Calculated properties

compound; symmetry; method; result; experimental value
zinc selenide (ZnSe); I4/m, No. 87; r²SCAN; computed band-gap energy 1.89 eV; ZnSe (zincblende, F-43m): band gap = 2.7 eV (298 K)
scandium zinc aluminum oxide (ScZnAlO4); R3m, No. 160; GGA-PBEsol; formation energy per atom -2.80 eV per atom; -
molybdenum vanadium selenide (MoVSe4); P-6m2, No. 187; BEEF-vdW; maximum spin magnetic moment on a single atom 1.017 Bohr magnetons; -
Ti-Fe-Ga compound Ti3Fe2Ga; P4/mmm, No. 123; AM05; mean density of states in a window of roughly ±0.2 eV centred on E_F 0.718 states/eV per atom; -